Simulation summary

Calculations on the gas-phase dissociative electron attachment e⁻ + SnH2F → SnH2 + F⁻ with ωB97M-V//ωB97X-D3(BJ) (remark: not checked against measurements) yield a thermochemical threshold at 0 K of 0.53 eV.
With HSE06, we obtain for substitutional Au on the Te site in freestanding 2H-MoTe2 monolayer a stable charge state at midgap Fermi level of 0.00 e, an upper limit of the stable charge-state range of 1 e and a most negative stable charge state of -1 e.
With DD-PBE0 on HSE06 geometries, we obtain for a Pt_{i} center in diamond cubic Si (charge +1, spin 1/2, about C2h symmetry, nucleus: Si with 4 Si at 2.32 to 2.58 Å and 1 Pt at 2.39 Å, with the most spin, mean of 2 alike) (remark: probably depends on the cell's size; the isotropic part lacks core polarization) a ²⁹Si a_iso of -9.68 MHz and a ²⁹Si anisotropic hyperfine parameter b (with A∥ = a + 2b) of -11.2 MHz.
With DLPNO-CCSD(T)/CBS//B3LYP-D4 plus ωB97M-V/SMD solvation with no outer waters, we obtain for the exchange reaction H2O2 + [AsO2(HO2)(OH)]⁻ ⇌ H2O + [AsO2(HO2)2]⁻ in aq. solution (ligand, in any protonation state: peroxide) (remark: not checked against measurements, and ωB97M-V/SMD's mean absolute error on binding constants is 8.1 log units) a base-10 logarithm of the equilibrium constant at 25 °C of -3.0.